DFT results

tungsten dioxydiiodide (WO2I2) in C2/c | DFT (r2SCAN) | net magnetization 0.0 μ_B/atom
CsPaO3 in Pm-3m | DFT (r2SCAN) | clamped-ion dielectric permittivity ε(∞) 4.59 | frequency of the lowest Γ-point optical mode 111 cm⁻¹ | ω_max(Γ) with LO–TO splitting 627 cm⁻¹ | mean polar phonon frequency 263 cm⁻¹
CaSnI4 in Pmm2 | rev-vdW-DF2 | density ρ 4.48 g cm⁻³ | E_hull (compound itself excluded from the hull) 56 meV/atom
LuBC in Cmcm | PBEsol with the coupling to phonons | Sommerfeld constant γ 1.53 mJ/(mol K²)
LuAgS2 in I41/amd | hybrid DFT (HSE06) | calculated bandgap 1.7 eV
Sm2AlGe2 in Immm | DFT (r2SCAN) | density ρ 7.01 g cm⁻³ | E_hull (compound itself excluded from the hull) 30 meV/atom | electronic density of states at the Fermi level N(EF) 0.64 per eV per atom
LiNbN2 in Pnma | DFT (r2SCAN) | density ρ 4.50 g cm⁻³ | E_hull (compound itself excluded from the hull) -47 meV/atom | cohesive energy 5.54 eV atom⁻¹
Na2OsO4 in Cmmm | DFT (r2SCAN) | density ρ 4.96 g cm⁻³ | E_hull (compound itself excluded from the hull) 55 meV/atom | cohesive energy 4.56 eV atom⁻¹
Y2NiTe6 in Amm2 | r²SCAN+rVV10 | width of the photon-energy interval showing hyperbolic behaviour 1.52 eV | metric chroma (C*) 6 | L* 76 | CIELAB a* -3 | b* 6 | lowest plasma energy ħω_p over all polarisations 0.59 eV
LiGeAsTe3 in P3m1 | r²SCAN, of the electrons alone, at long wavelengths | double refraction 1.837 | RI 5.350
K2AgPBr6 in R-3 | hybrid DFT (HSE06) | calculated direct band gap 2.48 eV
Ca2H2Te in P-3m1 | DFT (r2SCAN) | density ρ 3.27 g cm⁻³ | E_hull (compound itself excluded from the hull) 101 meV/atom | cohesive energy 3.29 eV atom⁻¹
K3NbO(HF2)F5 in C2/c | hybrid DFT (HSE06) | calculated bandgap 6.3 eV
InHfS2 in R-3m | r²SCAN+rVV10 | formation energy per atom -1.3 eV atom⁻¹
Li2BaTe2 in I4/mmm | DFT (r2SCAN) | net magnetization 0.0 μ_B/atom
calcium peroxide (CaO2) in C2/c | hybrid DFT (HSE06) | atomic volume 13 Å³ per atom
cubic SrZrO3 in Pm-3m | DFT (r2SCAN) | clamped-ion dielectric permittivity ε(∞) 4.20 | minimum optical vibrational frequency -63 cm⁻¹ | ω_max(Γ) with LO–TO splitting 768 cm⁻¹ | maximum refractive index n over all polarization directions 2.05 | largest principal value of Z*(Zr) 5.91 e
BiGaSe3 in Cm | hybrid DFT (HSE06) | calculated bandgap 2.0 eV
Li4CdAs2 in Pmm2 | r²SCAN+rVV10 | formation energy per atom -0.7 eV atom⁻¹
Zr2TcAg in Fm-3m | anisotropic Eliashberg theory in PBEsol | critical temperature within the anisotropic Migdal–Eliashberg formalism 1.2 K
Th2Rh in I4/mcm | r²SCAN+rVV10 | net magnetization 0.0 μ_B/atom
diaspore (aluminum oxyhydroxide) | DFT (r2SCAN) | density ρ 3.38 g cm⁻³ | E_hull (compound itself excluded from the hull) -22 meV/atom | cohesive energy 5.40 eV atom⁻¹; vs lab value: density = 3.378 g/cm³ (diaspore, X-ray)
La4PtZn in Pmn21 | DFT (r2SCAN) | density ρ 7.64 g cm⁻³ | E_hull (compound itself excluded from the hull) 33 meV/atom | cohesive energy 4.37 eV atom⁻¹ | electronic density of states at the Fermi level N(EF) 1.03 per eV per atom
KAl(SeO4)2 in P-3 | DFT (r2SCAN) | net magnetization 0.0 μ_B/atom